Calculated properties

Formula  Space group  System  Method  Remark  Result
H–B pair (neutral atoms, isolated)  -  lowest electronic state found, head-on collision, by centre-of-mass energy  scalar-relativistic ωB97M-V  not checked against measurements  distance of closest approach at 1 eV 0.780 Å; distance of closest approach at 3 eV 0.726 Å; distance of closest approach at 10 eV 0.610 Å; distance of closest approach at 30 eV 0.4547 Å; distance of closest approach at 100 eV 0.2665 Å; distance of closest approach at 300 eV 0.1335 Å
amorphous SiO₂ surface at a coverage of 4.1 Si-CH₃ groups per nm²  -  C atom (in C5H2F6O2; bonded to H and 2 C) of reacted hexafluoroacetylacetone (enol) (turned into C6H5F6O2 (with CH3 from the slab, on Si)), coverage 0.69 per nm²  r2SCAN on r2SCAN+rVV10 geometries  one small patch, and a learned potential made the glass; other products may be lower  ground-state Bader charge of C 0.06 e; final-state partial charge on C from Bader analysis, including the charge of the core hole -1.19 e; increase in the adsorbate's Bader electron population with the core hole (an overestimate of the charge transfer) 0.17
NiSi(s) growth from Ni(PF₃)₄ and SiH₂Cl₂ vapors with 4 PF₃ and 2 HCl as gaseous by-products per formula unit  -  -  optB88-vdW//rev-vdW-DF2  this method missed its lab check, putting depositions too far uphill  electronic contribution to the reaction energy 2.50 eV; Gibbs reaction energy at 200 °C, all gases at 1 bar each -0.58 eV; Gibbs reaction energy at 300 °C, all gases at 1 bar each -1.16 eV; Gibbs reaction energy at 400 °C, all gases at 1 bar each -1.73 eV
a 3-atom Cu cluster on bare Si(100), with buckled dimers (p(2×2))  -  lowest flat-lying form  r2SCAN+rVV10  -  shortest Cu-Cu distance in the cluster 2.40 Å; d_min(Si_surf) 2.28 Å; total Bader charge of the cluster 0.05 e; ms of the cluster (Hirshfeld, net) 0.0 μ_B; cluster/support interaction energy with the isolated cluster kept at its adsorbed geometry (positive for attraction) 7.18 eV
In₂O₃ (cubic, Ia-3) with a substitutional Lu content of 9.5×10²⁰/cm³ (3.12% of In lattice sites)  -  periodic array of neutral dopants, site beside 6 O, at the undoped r2SCAN lattice, site symmetry 2, no spin-orbit coupling  LAK on r2SCAN geometries  not checked against measurements; another form is close in energy, and other methods may prefer it  theoretical eigenvalue gap between occupied and empty bands of the doped system on the k-mesh used 1.993 eV
Ir single atom on pristine 2D hexagonal bilayer SiO₂, free-standing  -  -  HSE06+rVV10 on r2SCAN+rVV10 geometries  the same calculation in r2SCAN+rVV10 missed its lab check; the top is a crossing of two electronic states  saddle-point energy for passing through, measured from the free-atom limit 0.26 eV
substitutional chlorine impurity (Cl_O) in low-density (5.53 g cm⁻³) amorphous InGaZnO₄  -  mean over sites  r2SCAN  a learned potential made the glass; not checked against measurements; some of its traps are shallow in r2SCAN, and may ionise in a larger cell  E_CBM - E(-/+) -0.56 eV
pristine ruthenium (0001) substrate  -  N atom (in C6H6N; bonded to H and C, and to Ru of the surface) of the adsorbed product of the step aniline → NHPh* + H* (aniline dissociates at a bond to H), coverage 0.99 per nm²  r2SCAN ΔSCF on r2SCAN+rVV10 geometries  its lab check passed, but had no case like this; the product may have lower forms  EB(N 1s) (EF = 0, calibrated to one experimental line) 397.45 eV
beta-Ga₂O₃  C2/m, monoclinic  Hᵢ–N_O, in its lowest form at each charge  DD-r2SCAN  the pair may not be bound; not checked against measurements  relaxation volume ΔV_rel of the +3 charge state, Fermi energy at the valence band edge 7.2 Å3; relaxation volume (charge state +3, electron reservoir at the CBM) 28.8 Å3
abstraction reaction Ni(dmap)2(g) + H(g) → Ni(CH₃N(CH₃)CH₂CH(CH₂)O)(dmap)(g) + H₂(g)  -  dmap: 1-dimethylamino-2-propoxide  PBE0-D3(BJ)//ωB97X-D3(BJ)  the same calculation in ωB97M-V missed its lab check on transition metals' reaction enthalpies  enthalpy change from reactants to products at 298 K -1.9 kJ mol⁻¹
amorphous In-Zn-O with In:Zn = 1:3  -  O vacancy holding one H (charge +1)  r2SCAN  not checked against measurements; a learned potential made the glass; without the cell's charged background, about 0.2 eV higher per unit of positive charge; with the core hole its sign may differ; some sites aren't minima in HSE06; some sites include a lasting rearrangement of the glass  initial-state O 1s core-electron binding energy shift (ΔCEBE) from the same atoms in the defect-free host, averaged over O within 4 Å of the defect, mean of 12 sites sampled 0.09 eV; initial-state O 1s BE shift (avg. over O within 4 Å of the defect vs. same atoms without it, min. of 12 sites) 0.03 eV; initial-state ΔEB(O 1s) (mean for the defect's O neighbors within 4 Å, referenced to the same atoms in the defect-free cell, highest of 12 sites) 0.15 eV
vacuum-separated HfO₂ (001) slab containing 6 cation planes and constructed from the non-centrosymmetric orthorhombic structure (space group Pca2_1)  -  polar axis c, 1×2 cell, with 1 × (F⁻ added on the positive face and O replaced by F on the negative face) per 52 Å² cell  r2SCAN+rVV10  not checked against measurements  effective coordination number (ECoN) of cation layer 1 from the positive polar face 5.2; effective coordination number (ECoN) of cation layer 2 from the positive polar face 6.8; effective coordination number (ECoN) of cation layer 3 from the positive polar face 6.4; effective coordination number (ECoN) of cation layer 4 from the positive polar face 6.6; effective coordination number (ECoN) of cation layer 5 from the positive polar face 6.8; effective coordination number (ECoN) of cation layer 6 from the positive polar face 5.1
2H-WSe2  P63/mmc  Pd on W's site  DD-RSH-CAM  less sure for a partly filled d or f shell; a charge may not be stable  E(2-/-) - E_VBM 1.40 eV; E_CBM - E(2-/-) 0.11 eV
pristine molybdenum (110) substrate  -  surface Mo atom (bonded to 10 Mo, and to O of the adsorbate; 0.1 Å above the adsorbate-free surface's top heavy atom; one of 3 alike) beside reacted CO2 (split into O (on Mo) and CO (on Mo)), coverage 0.89 per nm²  r2SCAN on r2SCAN+rVV10 geometries  other products may be lower  ground-state Bader charge of Mo 0.32 e; final-state partial charge on Mo from Bader analysis, including the charge of the core hole -0.10 e; CLS_max − CLS_min for Mo 3d5/2 over like atoms (initial state) 0.32 eV
gas-phase dissociative ionization e⁻ + SbH2(OEt) → SbH(OEt)⁺ + H + 2 e⁻  -  -  PBE0-D3(BJ)//ωB97X-D3(BJ)  not checked against measurements  minimum energy thermochemically required for the reaction at 0 K 10.29 eV
the gas-phase reaction AlCl2(NMe2) → AlCl(NMe2) + Cl  -  -  ωB97M(2)//PBE0-D3(BJ)  not checked against measurements  bond dissociation enthalpy (BDE) at 298 K 494.0 kJ mol⁻¹